DFT results

Within r²SCAN, ZrNb4 (#12) is found to have a shear modulus G of 15 GPa and a Young's modulus E of 44 GPa.

Within r²SCAN, ThRh5As2 (#71) is found to have a shear modulus G of 83 GPa and a Young's modulus E of 217 GPa.

Within r2SCAN+rVV10, AlZr4N3 (#194) is found to have a shear modulus G of 125 GPa and a Young's modulus E of 309 GPa.

Within r²SCAN, scandium orthoborate (#15) is found to have a shear modulus G of 111 GPa and a Young's modulus E of 280 GPa.

Within r2SCAN+rVV10, LuWO4 (#13) is found to have a shear modulus G of 72 GPa and a Young's modulus E of 190 GPa.

ZrTaTe4 (P-3m1) was studied in r2SCAN+D4, where its shear modulus G equals 20 GPa and its Young's modulus E equals 49 GPa.

gadolinium digermanate (#1) was studied in r²SCAN, where its shear modulus G equals 48 GPa and its Young's modulus E equals 126 GPa.

dicopper tin trisulfide (#9) was studied in r2SCAN+rVV10, where its shear modulus G equals 29 GPa and its Young's modulus E equals 77 GPa.

Sc3S4 (#139) was studied in r2SCAN+rVV10, where its shear modulus G equals 62 GPa and its Young's modulus E equals 152 GPa.

Within r²SCAN, Cs2Sn2O3 (#62) is found to have a shear modulus G of 8 GPa and a Young's modulus E of 20 GPa.

TaRhSn (F-43m) was studied in r2SCAN+rVV10, where its shear modulus G equals 78 GPa and its Young's modulus E equals 205 GPa.

Within r²SCAN, MgV2Ga4 (#139) is found to have a shear modulus G of 61 GPa and a Young's modulus E of 153 GPa.

Within GGA-PBEsol, Zr4C3N (#166) is found to have a shear modulus G of 182 GPa and a Young's modulus E of 436 GPa.

Within r²SCAN, Mn2Co3Ga (#65) is found to have a shear modulus G of 108 GPa and a Young's modulus E of 271 GPa.

Within r2SCAN+rVV10, HfGeS (#129) is found to have a shear modulus G of 91 GPa and a Young's modulus E of 224 GPa.

YCu2Te3 (#12) was studied in r2SCAN+rVV10, where its shear modulus G equals 14 GPa and its Young's modulus E equals 36 GPa.

Within r2SCAN+rVV10, Sc2PtSi (Amm2) is found to have a shear modulus G of 53 GPa and a Young's modulus E of 137 GPa.

Ba3Sc2F12 (#127) was studied in r²SCAN, where its shear modulus G equals 30 GPa and its Young's modulus E equals 77 GPa.

Within r²SCAN, Mn3Ga4 (#12) is found to have a shear modulus G of 39 GPa and a Young's modulus E of 100 GPa.

Within r2SCAN+U, 2H-copper(I) ferrite is found to have a shear modulus G of 50 GPa and a Young's modulus E of 136 GPa.

Within GGA-PBEsol, La3Ir2B2N3 (#139) is found to have a shear modulus G of 76 GPa and a Young's modulus E of 201 GPa.

Within r2SCAN+rVV10, AgCd2GaTe2S2 (Fmm2) is found to have a shear modulus G of 15 GPa and a Young's modulus E of 41 GPa.

ErAgSn (#186) was studied in r2SCAN+rVV10, where its shear modulus G equals 48 GPa and its Young's modulus E equals 122 GPa.

TiCuGa2 (P4/mmm) was studied in r2SCAN+rVV10, where its shear modulus G equals 78 GPa and its Young's modulus E equals 196 GPa.

HfTi6Sn4 (R-3m) was studied in r²SCAN, where its shear modulus G equals 45 GPa and its Young's modulus E equals 119 GPa.

Ti2SiC MAX phase was studied in GGA-PBEsol, where its shear modulus G equals 130 GPa and its Young's modulus E equals 313 GPa.

AgSnF6 (P-1) was studied in r²SCAN, where its shear modulus G equals 14 GPa and its Young's modulus E equals 35 GPa.

Within r²SCAN, Ti2Ge (#62) is found to have a shear modulus G of 73 GPa and a Young's modulus E of 184 GPa.

Within r2SCAN+rVV10, NaBiSe2 (#166) is found to have a shear modulus G of 25 GPa and a Young's modulus E of 63 GPa.

Within r2SCAN+rVV10, InSbTe3 (#166) is found to have a shear modulus G of 8 GPa and a Young's modulus E of 23 GPa.

Hf2Mo2C3 (#166) was studied in r²SCAN, where its shear modulus G equals 132 GPa and its Young's modulus E equals 339 GPa.

Sc2Ni (#227) was studied in r²SCAN, where its shear modulus G equals 31 GPa and its Young's modulus E equals 83 GPa.